DFT (r2SCAN) predicts that Fe5B2Si (#140) has a density of states N(E) averaged over approximately EF ± 0.4 eV of 0.534 states/eV per atom, a spin polarization P close to the Fermi level of -41.79 % and a maximum site-projected spin moment of 2.610 μ_B.

hybrid DFT (HSE06) gives Hg substituting for Cu in Sr3Cu2Zn2As4 (P-3m1) (1 in 6) a density of states N(E) averaged over approximately EF ± 0.4 eV of 0.131 states/eV per atom.

DFT (r2SCAN) gives a neutral Ga-on-Mg antisite in Mg3Y3PdGa2 (#157) (27-atom cell) a density of states N(E) averaged over approximately EF ± 0.4 eV of 0.575 states/eV per atom.

hybrid DFT (HSE06) predicts that a Pt substitutional on Ti in Ti2Ag (#139) (1 in 18) has a density of states N(E) averaged over approximately EF ± 0.4 eV of 0.523 states/eV per atom.

DFT (r2SCAN) gives a Mn substitutional on W in V6WGe (#200) (1 in 4) a density of states N(E) averaged over approximately EF ± 0.4 eV of 0.859 states/eV per atom.

HISS predicts that a neutral Ti-on-W antisite in Nb2WTiC4 (R3m) (32-atom cell) has a density of states N(E) averaged over approximately EF ± 0.4 eV of 0.238 states/eV per atom.

DFT (r2SCAN) gives BaCaN4 (#5) a density of states N(E) averaged over approximately EF ± 0.4 eV of 0.473 states/eV per atom.

DFT (r2SCAN) gives Bi substituting for As (4-fold site) in La2Pd4As3Te (P-4m2) (16.7% Bi) a density of states N(E) averaged over approximately EF ± 0.4 eV of 0.437 states/eV per atom.

HISS gives a neutral Sr-site vacancy (site 3 of 3) in Sr5Bi3O (#69) (36-atom cell) a density of states N(E) averaged over approximately EF ± 0.4 eV of 0.173 states/eV per atom.

BEEF-vdW predicts that Ca4Cu8SiGeAs6 (#121) has a density of states N(E) averaged over approximately EF ± 0.4 eV of 0.289 states/eV per atom and a mixing enthalpy with respect to P-4m2 Ca2Cu4GeAs3 and P-4m2 Ca2Cu4SiAs3 of -1.156 meV/atom.

DFT-PBEsol gives VNbO4 (#12) a density of states N(E) averaged over approximately EF ± 0.4 eV of 0.480 states/eV per atom, a spin polarization P close to the Fermi level of 90.81 % and a maximum site-projected spin moment of 1.648 μ_B.

DFT-PBEsol gives a Zr substitutional on Sr (site 2 of 2) in Sr3ScTi2O9 (#164) (1 in 6) a density of states N(E) averaged over approximately EF ± 0.4 eV of 0.000 states/eV per atom.

AM05 predicts that Ba2YZrO6 (#12) has a density of states N(E) averaged over approximately EF ± 0.4 eV of 0.918 states/eV per atom.

DFT-PBEsol predicts that Cd substituting for Ag in YRhAuAg (Pmmm) (1 in 8) has a density of states N(E) averaged over approximately EF ± 0.4 eV of 0.302 states/eV per atom.

optPBE-vdW gives a Zn substitutional on Si in YCuSi (#194) (1 in 8) a density of states N(E) averaged over approximately EF ± 0.4 eV of 0.519 states/eV per atom.

HSE03 predicts that a neutral Pd-site vacancy (site 4 of 5) in VCrPd14 (#123) (32-atom cell) has a density of states N(E) averaged over approximately EF ± 0.4 eV of 0.696 states/eV per atom, a spin polarization P close to the Fermi level of 37.23 % and a maximum site-projected spin moment of 3.442 μ_B.

DFT (r2SCAN) predicts that ZrPd6Au2 (C2/m) has a density of states N(E) averaged over approximately EF ± 0.4 eV of 0.494 states/eV per atom.

DFT (r2SCAN) predicts that a Cd substitutional on Au in BaAu2Sn (#166) (1 in 16) has a density of states N(E) averaged over approximately EF ± 0.4 eV of 0.406 states/eV per atom.

DFT (r2SCAN) predicts that a neutral Ga-site vacancy (site 3 of 3) in Ni4AuGa3 (#123) (32-atom cell) has a density of states N(E) averaged over approximately EF ± 0.4 eV of 0.472 states/eV per atom.

hybrid DFT (HSE06) predicts that a neutral Zr-site vacancy (14-fold site) in Zr6MnSn2 (#189) (27-atom cell) has a density of states N(E) averaged over approximately EF ± 0.4 eV of 0.689 states/eV per atom.

DFT-PBEsol gives a neutral C interstitial defect in RuAl12 (#204) (26-atom cell) a density of states N(E) averaged over approximately EF ± 0.4 eV of 0.328 states/eV per atom.

optPBE-vdW predicts that a neutral C-on-Si antisite (next to 1 C) in SnSi4C2Ge3 (#8) (30-atom cell) has a density of states N(E) averaged over approximately EF ± 0.4 eV of 0.159 states/eV per atom.

DFT-PBEsol gives a Ge substitutional on Al in AuAl (#187) (1 in 12) a density of states N(E) averaged over approximately EF ± 0.4 eV of 0.285 states/eV per atom.

hybrid DFT (HSE06) predicts that Zr4ZnPd17Ag2 (#107) has a density of states N(E) averaged over approximately EF ± 0.4 eV of 0.220 states/eV per atom.